{"formula": "BiTeO4", "sg": "C2", "case": "electrons as charge carriers", "xc": "r2SCAN + spin-orbit coupling", "largest ratio of power factor to scattering time at room temperature [×10¹⁰ W/(m K² s)]": 9.1, "largest ratio of power factor to scattering time at 600 K [×10¹⁰ W/(m K² s)]": 20, "largest ratio of power factor to scattering time at 900 K [×10¹⁰ W/(m K² s)]": 27}
{"formula": "titanium(IV) carbonate (Ti(CO3)2)", "sg": "P21/c", "case": "holes in the valence band", "xc": "r2SCAN + spin-orbit coupling", "largest ratio of power factor to scattering time at room temperature [×10¹⁰ W/(m K² s)]": 17, "largest ratio of power factor to scattering time at 600 K [×10¹⁰ W/(m K² s)]": 27, "largest ratio of power factor to scattering time at 900 K [×10¹⁰ W/(m K² s)]": 27}
{"formula": "Na2SeO4", "sg": "Fddd", "case": "electrons", "xc": "HSE06 + spin-orbit coupling", "largest ratio of power factor to scattering time at room temperature [×10¹⁰ W/(m K² s)]": 3.0, "largest ratio of power factor to scattering time at 600 K [×10¹⁰ W/(m K² s)]": 8.2, "largest ratio of power factor to scattering time at 900 K [×10¹⁰ W/(m K² s)]": 15}
{"formula": "strontium trisulfide (SrS3)", "sg": "P-421m", "case": "holes in the valence band", "xc": "r2SCAN + spin-orbit coupling", "largest ratio of power factor to scattering time at room temperature [×10¹⁰ W/(m K² s)]": 23, "largest ratio of power factor to scattering time at 600 K [×10¹⁰ W/(m K² s)]": 52, "largest ratio of power factor to scattering time at 900 K [×10¹⁰ W/(m K² s)]": 64}